Calculated properties

YCd2PO6 (R-3)
functional: HSE06
density: 6.571 g/cm³
mean distance to the nearest neighbour: 1.871 Å
lattice constant a: 5.387 Å
lattice constant c: 13.29 Å
mean distance from the P site to its 6 nearest neighbours: 1.722 Å

AuPt₅Y₄Ca₂ (I4/mmm, #139)
functional: r²SCAN
density: 10.34 g/cm³
mean distance to the nearest neighbour: 2.978 Å
lattice constant a: 4.943 Å
lattice constant c: 21.15 Å
mean distance from Au to its 13 nearest neighbours: 3.213 Å
mean distance from Pt to its 13 nearest neighbours: 3.200 Å

V₃NbCo₄ (I4/mmm, #139)
functional: r²SCAN
density: 8.295 g/cm³
mean distance to the nearest neighbour: 2.549 Å
lattice constant a: 5.256 Å
lattice constant c: 6.978 Å
mean distance from V to its 12 nearest neighbours: 2.575 Å
mean distance from Nb to its 12 nearest neighbours: 2.575 Å

IrNbSi (F4̄3m, #216)
functional: r²SCAN
density: 10.03 g/cm³
mean distance to the nearest neighbour: 2.564 Å
lattice constant a: 5.920 Å
mean distance from the Ir site to its 8 nearest neighbours: 2.564 Å

MgV2Rh3 (P4/mmm)
functional: r²SCAN
density: 8.556 g/cm³
mean distance to the nearest neighbour: 2.606 Å
lattice constant a: 2.855 Å
lattice constant c: 10.36 Å
mean distance from the V site to its 8 nearest neighbours: 2.612 Å

Al₃AuSc₂ (R3̄m, #166)
functional: r²SCAN
density: 5.694 g/cm³
mean distance to the nearest neighbour: 2.807 Å
lattice constant a: 5.362 Å
lattice constant c: 12.92 Å
mean distance from the Au site to its 6 nearest neighbours: 2.652 Å

IrPt₂Ge (Fmmm, #69)
functional: PBEsol
density: 18.48 g/cm³
mean distance to the nearest neighbour: 2.532 Å
lattice constant a: 7.538 Å
lattice constant b: 7.799 Å
lattice constant c: 8.008 Å
mean distance from the Ir site to its 2 nearest neighbours: 2.461 Å

TiHfWO₆ (P1, #1)
functional: PBEsol
density: 4.426 g/cm³
mean distance to the nearest neighbour: 1.840 Å
lattice constant a: 5.291 Å
lattice constant b: 5.662 Å
lattice constant c: 6.899 Å
mean distance from Ti to its 4 nearest neighbours: 1.816 Å

ZnCu₆Pd (P4/mmm, #123)
functional: r²SCAN
density: 9.447 g/cm³
mean distance to the nearest neighbour: 2.561 Å
lattice constant a: 5.194 Å
lattice constant c: 3.603 Å
mean distance from the Pd site to its 12 nearest neighbours: 2.596 Å

Cu₄NbMg (F4̄3m, #216)
functional: r²SCAN
density: 7.525 g/cm³
mean distance to the nearest neighbour: 2.577 Å
lattice constant a: 6.895 Å
mean distance from the Nb site to its 16 nearest neighbours: 2.890 Å

Sr₄PBiO (I4mm, #107)
functional: r²SCAN
density: 4.890 g/cm³
mean distance to the nearest neighbour: 2.757 Å
lattice constant a: 4.885 Å
lattice constant c: 17.26 Å
mean distance from the P site to its 9 nearest neighbours: 3.339 Å

La₂CF₂ (P3̄m1, #164)
functional: r²SCAN
density: 5.970 g/cm³
mean distance to the nearest neighbour: 2.579 Å
lattice constant a: 3.948 Å
lattice constant c: 6.756 Å
mean distance from the La site to its 7 nearest neighbours: 2.636 Å

BeCdHgTe3 (P3m1)
functional: PBEsol
density: 6.477 g/cm³
mean distance to the nearest neighbour: 2.620 Å
lattice constant a: 4.384 Å
lattice constant c: 10.86 Å
mean distance from the Te site to its first shell of neighbours: 2.678 Å

Zn₂Co₂La₄BC (I4/mmm, #139)
functional: PBEsol
density: 6.613 g/cm³
mean distance to the nearest neighbour: 2.424 Å
lattice constant a: 7.503 Å
lattice constant c: 7.378 Å
mean distance from the Co site to its 2 nearest neighbours: 1.845 Å

ZrCu₄Te₄ (I4̄2m, #121)
functional: r²SCAN
density: 6.357 g/cm³
mean distance to the nearest neighbour: 2.626 Å
lattice constant a: 6.028 Å
lattice constant c: 12.31 Å
mean distance from the Zr site to its 10 nearest neighbours: 2.880 Å

Sr2Zr3O8 (C2/m)
functional: HSE06
density: 4.808 g/cm³
mean distance to the nearest neighbour: 2.133 Å
lattice constant a: 11.85 Å
lattice constant b: 6.561 Å
lattice constant c: 5.481 Å
β of the conventional cell: 110.8 °

AlGa₅N₆ (C222, #21)
functional: r²SCAN
density: 5.673 g/cm³
mean distance to the nearest neighbour: 1.923 Å
lattice constant a: 4.477 Å
lattice constant b: 13.43 Å
lattice constant c: 4.477 Å
mean distance from the N site to its 4 nearest neighbours: 1.938 Å

BSe (Fmm2, #42)
functional: r2SCAN+rVV10
density: 4.518 g/cm³
mean distance to the nearest neighbour: 1.900 Å
lattice constant a: 3.241 Å
lattice constant b: 14.53 Å
lattice constant c: 5.604 Å
shortest distance from B to another atom: 1.710 Å

GaInZn (P4/nmm, #129)
functional: PBEsol
density: 7.206 g/cm³
mean distance to the nearest neighbour: 2.739 Å

Ag₂Au₂Mg₄SrBa (Amm2, #38)
functional: r²SCAN
density: 6.176 g/cm³
mean distance to the nearest neighbour: 2.922 Å
lattice constant a: 6.292 Å
lattice constant b: 6.339 Å
lattice constant c: 12.56 Å
mean distance from Ba to its 16 nearest neighbours: 3.665 Å

NaRb4NBr2 (R-3m)
functional: r²SCAN
density: 3.227 g/cm³
mean distance to the nearest neighbour: 3.089 Å
lattice constant a: 5.150 Å
lattice constant c: 36.20 Å
mean distance from the Rb site to its first shell of neighbours: 3.172 Å

Na₂FrAsO₄ (I4̄2m, #121)
functional: r²SCAN
density: 4.883 g/cm³
mean distance to the nearest neighbour: 2.041 Å
lattice constant a: 5.922 Å
lattice constant c: 7.911 Å

Zr₄S₂Te₅Se (P1, #1)
functional: r2SCAN+D3(BJ)
density: 5.532 g/cm³
mean distance to the nearest neighbour: 2.708 Å
lattice constant a: 7.590 Å
lattice constant b: 7.720 Å
lattice constant c: 7.755 Å
mean distance from Se to its 3 nearest neighbours: 2.679 Å

GaAl₃Co₆Sr₂ (P6̄m2, #187)
functional: r²SCAN
density: 5.747 g/cm³
mean distance to the nearest neighbour: 2.578 Å
lattice constant a: 5.483 Å
lattice constant c: 7.540 Å
mean distance from Ga to its 6 nearest neighbours: 2.460 Å
mean distance from Al to its 6 nearest neighbours: 2.462 Å